Simulation summary

r2SCAN+rVV10 predicts that the (110) AgZnInTe3 surface (C2221) has a surface energy of 0.5 J m-2.

r2SCAN gives the (110) surface of ZnNiSi2O6 (C2/c) a surface energy of 1.0 J m-2.

r2SCAN+rVV10 predicts that the (01-12) WSe7F48 surface (R-3) has a surface energy of 0.1 J m-2.

r2SCAN+rVV10 gives the (012) ordered Sn0.5Ge0.5S surface (Pmc21) a surface energy of 0.4 J m-2.